Computed values

DFT-r2SCAN gives a F–vacancy defect pair (F$_\text{O}$–V$_\text{O}$) in α-Al$_2$O$_3$ (spin magnetic moments of 0 and 1 μB in charge states +3 and +2, respectively, metastable in charge state +3) (remark: the pair isn't bound at some charges; such energies were too low in their lab check) a vertical photoluminescence energy for electron capture at charge +3 of 3.41 eV, a Franck-Condon photoionization energy for electron release from charge +2 of 6.50 eV, a vertical emission energy for radiative capture of a hole by the defect in charge state +2 of 0.65 eV and an E$_{abs}$ for hole photoemission to the valence band from q = +3 (vertical) of 3.74 eV.